Compound; Space group; Theory; Result
Cs2K2Zn4Sb3P; Cm; r²SCAN; "density ρ 4.332 g/cm³; average nearest-neighbour interatomic distance 2.907 Å; lattice parameter along the a axis 23.79 Å; lattice parameter b 4.435 Å; lattice parameter c 7.690 Å; conventional-cell β 108.8 °"
Sc4PSe2S; P2/m; HSE; average DOS within approximately ±0.4 eV of the Fermi level 0.349 states/eV per atom